DFT results

compound, symmetry, case, functional, remark, surface energy [J/m²]
intermetallic RuNiCuAl₂ (110) surface, I4mm, slab thickness = 8.4 Å, PET-OMat-S (machine-learned potential), -, 1.8
zirconium platinum germanide (ZrPtGe), Pnma, "(001) surface, slab thickness = 3.8 Å", LDA, doubtful: it includes the strain energy of another functional's geometry, 2.2